NiCoTa (No. 74) / HSE06 (remark: doubtful: the cell and its end members may not have kept one structure) / energy of mixing ΔE_mix (reference states: TaCo2 and TaNi2, both in space group Fd-3m) 139.9 meV/atom